DFT results

Al4ZnON4 (Cmc21) was studied in r2SCAN, where its shear modulus equals 110 GPa and its Young modulus equals 279 GPa.

Sn2TeSe (P21/m) was studied in r²SCAN+rVV10, where its shear modulus equals 18 GPa and its Young modulus equals 44 GPa.

Within HSE06, Sr3Ba2Ge2N6 (C2/c) is found to have a cell volume per atom of 18 Å3/atom.

Within r²SCAN+rVV10, HgMg3Se4 (P-43m) is found to have an enthalpy of formation of -1.1 eV atom⁻¹.

Ti4CP3 (P63/mmc) was studied in PBEsol, where its enthalpy of formation equals -1.1 eV atom⁻¹.

Within r2SCAN, niccolite (NiAs) is found to have a shear modulus of 58 GPa and a Young modulus of 153 GPa.

AlSi2S (P-3m1) was studied in r²SCAN+D4, where its net spin moment equals 0.0 μB per atom.

Within r2SCAN, YMg9 (R-3m) is found to have a formation energy with respect to competing phases of 70 meV/atom, an atomization energy per atom of 1.92 eV atom⁻¹ and a DOS(E_F) of 0.52 per eV per atom.

Within PBEsol, Ta2Ca3N4 (P-3m1) is found to have a net spin moment of 0.0 μB per atom.

AlFe5S8 (F-43m) was studied in PBEsol, where its cell volume per atom equals 14 Å3/atom.

Within HSE06, TiGe2O6 (Pnnm) is found to have a calculated direct band gap of 3.05 eV and a calculated energy gap including spin-orbit interaction of 3.05 eV.

PdPo7O16 (P1) was studied in r2SCAN, where its shear modulus equals 46 GPa and its Young modulus equals 120 GPa.